Simulation summary

Calculations on one NH3 molecule in non-crystalline GeS2 (TS geometry at one supercell's bottleneck, centred 2.67 Å from the nearest atom of the empty host, with a closest H–S contact of 2.60 Å) with r²SCAN+rVV10 (remark: a learned potential made the glass; one of the path's saddles is unconfirmed, so the barrier may be too low; a lower path may be missing) yield a 7th highest harmonic vibrational wavenumber of the guest in the rigid glass of 260 cm^-1, a 8th highest harmonic vibrational wavenumber of the guest in the rigid glass of 230 cm^-1, a 9th highest harmonic vibrational wavenumber of the guest in the rigid glass of 190 cm^-1, a 10th highest harmonic vibrational wavenumber of the guest in the rigid glass of 160 cm^-1 and a 11th highest harmonic vibrational wavenumber of the guest in the rigid glass of 100 cm^-1.
Calculations on a Mn(Ga)-Ca(Ga) pair in wurtzite gallium nitride (N↑ − N↓ equivalent to 3 μB at q = 0 and 4 μB at q = -1) with HSE06 + one-dimensional multiphonon theory (remark: from an extrapolated curve; other routes probably dominate; such values missed their lab check badly, and real capture can be far faster) yield a hole capture cross section by direct multiphonon emission at room temperature for the defect in charge state -1 of 6.6e-16 cm², a hole capture cross section by direct multiphonon emission at 150 K for the defect in charge state -1 of 7.6e-16 cm², a hole capture cross section by direct multiphonon emission at 450 K for the defect in charge state -1 of 9e-16 cm², a hole capture coefficient C_p at room temperature by direct multiphonon capture, initial charge state -1 of 6.7e-09 cm³/s and an E_a(σ_p) near 300 K, q = -1 before capture of 0.01 eV.
With HISS, we obtain for a B(i) center in boron nitride in F-43m, No. 216 (N↑ − N↓ equivalent to 0 μB at q = +3 and 1 μB at q = +2) (remark: one charge is never the lowest (negative U); one vibration describes it poorly; from an extrapolated curve; such barriers missed their lab check, and real ones can be far lower) a classical electron trapping barrier from configuration-coordinate potential energy curves, defect charge +3 before capture of 0.00 eV and a ΔE_b for e⁻ capture (Marcus), initial charge state +3 of 0.02 eV.
With r²SCAN+rVV10, we obtain for the short-circuited Ru/wz-Al0.67Sc0.33N/Ru heterostructure with all layers (0001)-oriented (8 cation planes thick, ordered alloy with zigzag chains of the rarer cation, hcp Ru strained to fit the film, abrupt single-domain model, with 2/3 N added for each outermost cation at its top interface, polarized away from the top interface, planes counted from the interface that the polarization points away from) (remark: not checked against measurements) a mean net Bader charge on the cations of cation layer 7 of 2.23 e and a mean net Bader charge on the cations of cation layer 8 of 2.13 e.
With DD-RSH-CAM, we obtain for a C(Sb) center in Al2SbAs in P-4m2, No. 115 (ordered alloy) a nearest-neighbor C-Al distance (charge state -1) of 2.03 Å and a displacement of C from the lattice site in charge state -1 of 0.01 Å.
Calculations on O diffusing interstitially in diamond-cubic germanium in Fd-3m, No. 227 (path: the lowest for long-range travel, charge 0) with DD-r²SCAN (remark: the same calculation in r2SCAN missed its lab check) yield a migration volume (positive if pressure raises the barrier) of -2.3 Å3, a strain derivative of the migration barrier for biaxial strain in the (001) plane (tensile positive), minimum over orientations of -31 meV/%, a maximum ∂E_m/∂ε_biax over orientations, (001) plane, tensile strain positive of 102 meV/%, a min. dE_m/dε over orientations (uniaxial stress ∥ [110], tensile ε > 0) of -49 meV/% and an upper limit over orientations of the slope of hopping barrier versus tensile strain, uniaxial loading along [110] of 93 meV/%.
With PBEsol on HSE06 geometries, we obtain for Si on Al's site next to a vacancy of O in theta-Al2O3 in C2/m (charge 0, spin 1/2, on the Al site with 4 O at a mean 1.77 Å and the O site with 3 Al at a mean 1.79 Å, about C1 symmetry, nucleus: Al with 5 O at 1.87 to 2.04 Å, with the most spin) a ²⁷Al quadrupolar coupling constant of 3.00 MHz and a site spin magnetisation (Voronoi-cell integration) of 0.261 electrons.
With DFT-PBEsol, we obtain for a perfect crystal of L12 Al3Sc (0 K tensile loading normal to (210), laterally clamped and unsheared, slip excluded by the minimal cell, tension-positive convention) a tensile stress at 33.75% strain of 16.5 GPa, a tensile stress at 34.5% strain of 16.5 GPa, a tensile stress at 36% strain of 16.3 GPa, a tensile stress at 39% strain of 15.8 GPa and a tensile stress at 42% strain of 15.3 GPa.
With r²SCAN with a full core hole, we obtain for an O atom (neighbours Ga at 1.91 Å (which has 5 O), Zn at 1.95 Å (4 O), Zn at 1.98 Å (4 O), In at 2.20 Å (6 O)) in amorphous phase of In-Ga-Zn-O with 2:3:1 cation stoichiometry (no defects, quench #3, broadening = 1 eV, energy calibrated to expt. ZnO peak) (remark: such values missed their lab check; a learned potential made the glass) an O K-edge absorption onset at a cross section of 0.25 Mb of 532.77 eV, an O K-edge XAS centroid (528–548 eV) of 538.59 eV and a X-ray energy at which the O K-edge absorption has its only peak of 535.5 eV.
Calculations on a Ga atom (bonded to 4 O at 1.78 to 1.87 Å) in amorphous phase of In-Ga-Zn-O with 1:2:1 cation stoichiometry (non-defective cell, melt-quench realization 5) with HSE06 on r²SCAN geometries (remark: such values missed their lab check; a learned potential made the glass) yield a ⁷¹Ga quadrupolar coupling constant C_Q of 19.7 MHz.
Calculations on an O atom (bonded to 2 Ga and 1 Zn; 3.38 Å from the defect) at interstitial H (charge -1; as H on metal; nearest metals Zn at 1.6 Å, Zn at 1.8 Å, Ga at 2.9 Å, Zn at 3.2 Å and Zn at 3.3 Å) in non-crystalline Ga-Zn oxide of metal composition Ga:Zn = 1:1 with LAK on r²SCAN geometries (remark: such values missed their lab check; a learned potential made the glass; usually not the lowest form at this charge) yield a ¹⁷O quadrupole coupling constant (C_Q) of 5.35 MHz.
Calculations on Ti substituting for Co at the coincidence interface of Si-terminated CoSi2(111) with Ti(0001) (area per solute 0.86 nm², surface cell ratio 7:12, relative rotation 10.9°, residual Ti strain -2.2% / -2.2%) with DFT-r2SCAN (remark: this method missed its lab check; an idealized interface, with no sites tried inside the Ti; the partner has distorted; the host has moments that may be an artifact; the interface was relaxed in a higher electronic state; the conductor would break within itself first) yield a Rice-Wang change in work of separation per solute atom, solute on the CoSi2 fracture surface (negative if embrittling) of -0.51 eV and a ΔW_sep/A, solute on the CoSi2 fracture surface of -0.10 J m-2.